At the HSE level, PdTi<sub>5</sub> (Cmmm, #65) shows a calculated E<sub>gap</sub> of 0.0 eV.
According to GGA-PBEsol, PtCuW<sub>2</sub> (P4/mmm, #123) has a (ρλ)_c of 8.807 10⁻¹⁶ Ω m² and a Poisson's ratio (Voigt–Reuss–Hill average) of 0.342.
According to r²SCAN, NaCdSb (P4/nmm) has an electron effective mass of 0.20 m0.
According to MS-PBEl, SnGeTe (P4/nmm, #129) has a V/N of 26 Å3/atom.
At the SevenNet-0 (machine-learned potential) level, Pd<sub>3</sub>Ir (Pm-3m, #221) (remark: without LO-TO splitting) shows a maximum zone-center phonon frequency (no LO-TO splitting) of 162 cm⁻¹.
According to GGA-PBEsol, YLi<sub>2</sub>O<sub>6</sub>I (R-3, #148) (under an applied pressure of 12 GPa) has a V/N of 11 Å3/atom.
At the HSE level, InScS<sub>2</sub> (P6<sub>3</sub>/mmc, #194) (-4.5% (0001) biaxial strain) shows an E<sub>strain</sub> of 34.33 meV/atom and a ⟨σ<sub>∥</sub>⟩ (tension positive) of -5.831 GPa.
At the HSE level, L12 Ni3Fe (Pm-3m) (+1.2% biaxial strain in the (001) plane) (remark: without LO-TO splitting) shows a maximum zone-center phonon frequency (no LO-TO splitting) of 300 cm⁻¹.
According to PET-OMat-S (machine-learned potential), Co2Si3 (P-3m1) has a formation energy per atom of -0.5 eV atom⁻¹.
At the SOGGA level, GaAl<sub>2</sub>AsP<sub>2</sub> (I-4m2, #119) shows a calculated E<sub>gap</sub> of 1.3 eV.
At the r²SCAN level, Cu₄SSeTe₂ (P3m1) shows an electronic DOS in a window of about ±0.2 eV centered on the Fermi energy of 0.723 states/eV per atom.
According to MS-PBEl, Ti<sub>2</sub>CAs (R-3m, #166) has a V/N of 13 Å3/atom.